{"formula": "MgMoN2", "sg": "P63/mmc", "case": "+1% uniaxial strain along [11-20]", "xc": "PBEsol", "orientationally averaged effective hole mass (harmonic average) [mₑ]": 0.406, "energy relative to the unstrained structure [meV/atom]": 1.349, "uniaxial normal stress (compression negative) [GPa]": 4.909}
{"formula": "In3Se2S", "sg": "P3m1, #156", "xc": "r²SCAN+D3(BJ)", "orientationally averaged effective hole mass (harmonic average) [mₑ]": 0.255, "shear modulus (VRH average) [GPa]": 15.81, "Young's modulus E in the Hill approximation [GPa]": 39.93, "C11 [GPa]": 74.74, "C12 [GPa]": 24.62}
{"formula": "Ti3HfSi2C6", "sg": "P3m1, #156", "case": "uniaxial [11-20] strain of +0.8%", "xc": "r2SCAN", "orientationally averaged effective hole mass (harmonic average) [mₑ]": 1.821}
{"formula": "C24H15BiF6O8S8", "sg": "P-1, #2", "xc": "r²SCAN+D3(BJ)", "remark": "doubtful", "orientationally averaged effective hole mass (harmonic average) [mₑ]": 1.970}
{"formula": "HgI", "sg": "I4/mmm, #139", "xc": "rev-vdW-DF2", "orientationally averaged effective hole mass (harmonic average) [mₑ]": 0.514}
{"formula": "BaSrPBr", "sg": "R3m", "xc": "r2SCAN", "remark": "doubtful", "orientationally averaged effective hole mass (harmonic average) [mₑ]": 1.759}
{"formula": "SnNaF2Cl", "sg": "P2_1/m, #11", "xc": "PBEsol", "remark": "doubtful", "orientationally averaged effective hole mass (harmonic average) [mₑ]": 1.463}
{"formula": "CsKVF2Br4", "sg": "I-4m2", "xc": "PBEsol", "orientationally averaged effective hole mass (harmonic average) [mₑ]": 3.471, "maximum local spin moment [μB]": 0.948}
{"formula": "C18H14O2S2", "sg": "P-1, #2", "case": "at p = 2 GPa", "xc": "rev-vdW-DF2", "orientationally averaged effective hole mass (harmonic average) [mₑ]": 1.359}
{"formula": "C2N2O6S2", "sg": "C2/c, #15", "case": "at p = 1.5 GPa", "xc": "HISS", "remark": "doubtful", "orientationally averaged effective hole mass (harmonic average) [mₑ]": 6.234}
{"formula": "As4Te3S3", "sg": "Cm, #8", "case": "+1.2% equibiaxial strain in (001)", "xc": "rev-vdW-DF2", "orientationally averaged effective hole mass (harmonic average) [mₑ]": 0.841, "energy relative to the unstrained structure [meV/atom]": 1.432, "average in-plane stress (σxx + σyy)/2 (tensile > 0) [GPa]": 0.771}
{"formula": "Sc2BaTe4O12", "sg": "P-1, #2", "xc": "PBEsol", "orientationally averaged effective hole mass (harmonic average) [mₑ]": 1.592}
{"formula": "C4H6Cl10Si4", "sg": "P-1, #2", "case": "at p = 2 GPa", "xc": "r²SCAN+D3(BJ)", "orientationally averaged effective hole mass (harmonic average) [mₑ]": 1.766}
{"formula": "oxide argyrodite Li6PO5Br", "xc": "PBEsol", "remark": "doubtful", "orientationally averaged effective hole mass (harmonic average) [mₑ]": 2.406}
{"formula": "La2GeBr2", "sg": "P-3m1, #164", "case": "strained +1.12% in shear between [1-100] and [11-20]", "xc": "PBEsol+D3(BJ)", "remark": "doubtful: the gap is so narrow that the bands may be inverted", "orientationally averaged effective hole mass (harmonic average) [mₑ]": 0.867}
{"formula": "In3Sc4N7", "sg": "I4/mmm, #139", "xc": "PBEsol", "orientationally averaged effective hole mass (harmonic average) [mₑ]": 0.485, "median photon energy of the optical transitions [eV]": 4.775}